## monoclinic Ga2Al2NAs2P [#6]
DFT (PBE) results
alloy formation enthalpy from the Pm parent compounds Ga2Al2NP3 and Ga2Al2NAs3: -1.024 meV atom⁻¹